## CaZnAsH (R-3m, No. 166)
r2SCAN meta-GGA results
E<sub>form</sub>: -0.81 eV per atom

## Sn<sub>3</sub>PbTe<sub>4</sub> (Pm-3m, No. 221)
r2SCAN meta-GGA results
E<sub>form</sub>: -0.32 eV per atom